According to PET-OMat-S (machine-learned potential), Co2In2SnBi (space group Cm) has an atomic volume of 20.8 Å³/atom. At the PET-OMAD-S (machine-learned potential) level, a neutral Y-on-Ca antisite in CaY2Al9 (space group R-3m) (48-atom cell, from the pure elements) shows a formation energy E_f of -0.50 eV. At the PBEsol level, neutral V_{Pd} (next to 2 Au, 8 Pd and 2 Sn) in Pd8AuSn2 (space group Immm) (33 atoms per supercell) shows an electronic density of states near the Fermi level (within about 0.4 eV) of 0.471 states/eV per atom. According to r2SCAN+SOC, F substituting for N (site 1 of 2) in gamma-Nb4N3 (space group I4/mmm) (1 in 15) (remark: doubtful: it includes the strain energy of another functional's geometry) has a substitutional energy of 0.61 eV. According to PBEsol, PdCuZn2 (space group P4/mmm) has an electronic density of states near the Fermi level (within about 0.4 eV) of 0.326 states/eV per atom. At the r2SCAN level, SrAu6Ge (space group R-3m) shows a unit-cell parameter a of 6.880 Å, a c-axis length of 12.92 Å, a ρ of 12.62 g/cm3, a mean distance to the closest neighbouring atom of 2.640 Å and a minimum nearest-neighbour distance of 2.537 Å. At the HSE06 level, Sr3ZnTaNbO9 (space group P3m1) shows a formation energy from the elements of -2.91 eV atom⁻¹. According to r2SCAN, the (11-20) Ru3Rh3Co surface (space group R3m) (6.6 Å thick) has a surface energy of 2.65 J/m^2. According to r2SCAN+SOC, the (11-20) NiAuIn2 surface (space group P-3m1) (4.2 Å thick) has a WF of 4.29 eV. According to r2SCAN, a thin (11-20)-oriented layer of KRhF6 (with a thickness of about 8 Å) has a calculated band-gap energy of 0.32 eV. At the r2SCAN level, a thin (100)-oriented layer of BaYb2NiO5 (roughly 7 Å in thickness, outermost Ni sites occupied by Co) (remark: 4f moments left out) shows a maximum local spin moment of 2.611 μ_B. According to PBEsol, the (001) scheelite-type ScVO4 surface (space group I41/a) (10.6 Å thick) has an electron affinity of 5.32 eV. At the LDA level, Pt2CuZn (space group I4/mmm) (remark: doubtful: it includes the strain energy of another functional's geometry) shows a formation energy from the elements of -0.35 eV atom⁻¹. According to rSCAN, the (110) Pb5SSe4 surface (space group I4/m) (13.6 Å thick) has an E_vac − E_VBM of 4.92 eV. At the DD-r2SCANH level, NaHS (space group Pmc21) shows a median energy of optical excitations of 10.61 eV. At the PBEsol level, Hf10MoWCu4 (space group Cmmm) (remark: doubtful: the cells may differ in a second way, such as a distortion that only some of them made, so their differences needn't come from the stated change) shows a mean distance to the closest neighbouring atom of 2.828 Å and a mean nearest-neighbour (NN) distance of tungsten for a coordination number of 14 of 3.073 Å. At the SevenNet-l3i5 (machine-learned potential) level, Pb_{Ga} in Mo3GaSe3 (space group P63/m) (1/4 substitution) shows a substitutional energy of 0.21 eV. According to LDA, Cl_{Se} (site 1 of 4) in ZrSn3Se8 (space group P-1) (1/16 substitution) (remark: doubtful: it includes the strain energy of another functional's geometry) has a substitutional energy of -1.84 eV. At the HSE12s level, the (110) CaMgYZn surface (space group P4mm) (5.0 Å thick) shows an electronic density of states near the Fermi level (within about 0.2 eV) of 0.532 states/eV per atom. According to LDA, In_{Sn} in SnH2F2 (space group P21) (1/6 substitution) has a total spin magnetic moment of the cell of 1 μ_B. According to HISS, Y8GeP3Se4 (space group R-3m) has an electronic density of states near the Fermi level (within about 0.4 eV) of 0.254 states/eV per atom. At the r2SCAN level, neutral V_{S} (next to 1 Au and 2 Sc) in BaScAuS3 (space group P21/m) (48 atoms per supercell) shows a mean outward NN displacement Δr around the defect of -0.679 Å and a largest host-atom relaxation distance of 2.475 Å. At the PET-OMAD-S+D3(BJ) (machine-learned potential) level, S_{As} (site 4 of 7) in In8PAs7 (space group Cm) (1/21 substitution) shows a substitutional energy of -0.72 eV. At the r2SCAN level, the (001) surface of Ti3Ta2C4 (space group C2/m) (19.6 Å film) shows a calculated band-gap energy of 0.00 eV. According to r2SCAN, the (001) GdTiO3 surface (space group Pnma) (5.3 Å thick) (remark: doubtful: the cells may be in different spin or electronic states, so their differences needn't come from the stated change) has a WF of 2.95 eV. According to PBEsol, neutral Sb_{In} (site 1 of 3) in In3Au4Sb3Bi2 (space group Cm) (36 atoms per supercell) has a mean outward NN displacement Δr around the defect of 0.023 Å and a largest host-atom relaxation distance of 0.060 Å. At the r2SCAN level, neutral O_{i} in Ti2Pt (space group I4/mmm) (27-atom simulation cell, with respect to the elemental phases) shows a formation energy E_f of -4.37 eV. According to r2SCAN+D4+SOC, neutral V_{Zn} (site 5 of 6) in Zn6Se5Te (space group Cm) (36-atom simulation cell, with respect to the elemental phases) (remark: doubtful: it includes the strain energy of another functional's geometry) has a formation energy E_f of 3.30 eV. According to r2SCAN, the (100) ScNiSi3 surface (space group Cmmm) (5.7 Å thick) has a WF of 4.65 eV. At the PBEsol level, neutral V_{Zr} (3-fold site) in Zr3C2Sn MAX phase (36 atoms per supercell) shows an electronic density of states near the Fermi level (within about 0.4 eV) of 0.285 states/eV per atom. At the HSE12s level, the (100) Sc3Pd7 surface (space group C2/m) (7.0 Å thick) (remark: doubtful) shows an electronic density of states near the Fermi level (within about 0.2 eV) of 0.412 states/eV per atom. According to vdW-DF3-opt2, LaZrGe (space group P4/nmm) has an electronic density of states near the Fermi level (within about 0.4 eV) of 1.248 states/eV per atom.